Calculated properties

compound & symmetry & case & theory & remark & result \\
\hline
HfS$_{5}$Y$_{2}$ & C2/m & - & HSE06 hybrid DFT & - & enthalpy of formation -2.08 eV/atom \\
Bi$_{3}$K$_{2}$Zn$_{3}$ & P6$_{3}$/mcm & face: (0 0 1) & a learned potential, on slabs that it relaxed and DFT didn't & - & Wulff-averaged surface energy from slabs optimized by a machine learning interatomic potential without DFT relaxation 0.24 J m-2; surface area share of the dominant form in the equilibrium morphology (slabs relaxed by ML potential, not DFT) 91 %; Wulff shape flatness (MLIP-relaxed slabs, no DFT relaxation) 1; elongation of the equilibrium crystal shape from slabs relaxed with a machine-learned potential rather than DFT 1.02; equilibrium morphology sphericity (slabs optimised by ML potential, not by DFT) 0.91; proportion of the equilibrium habit covered by {001} faces, based on MLP-relaxed slabs without DFT re-relaxation 9 % \\
C$_{4}$HfTi$_{2}$W & P6$_{3}$/mmc & - & r2SCAN meta-GGA & - & net spin moment 0.00 μB per atom \\
Be$_{15}$Ge$_{15}$P$_{32}$Tl$_{2}$(112) slab & P$\bar{4}$ & - & r2SCAN meta-GGA & may be polar & E$_{surf}$ 1.12 J m-2 \\
HfMo7 & C2/m & - & r2SCAN meta-GGA & - & cell volume per atom 16.1 Å³ per atom \\
Cs$_{4}$Mn$_{15}$S$_{21}$ & C2/m & elements: metals & r2SCAN meta-GGA & - & ΔE for the lowest-energy site swap of two unlike atoms 1.20 eV \\
BiVWO7 & P21 & - & r2SCAN+rVV10 & - & enthalpy of formation -2.13 eV/atom \\
AgCu2SbSe4 & I-42m & (112) surface & r2SCAN meta-GGA & - & E$_{surf}$ 0.31 J m-2 \\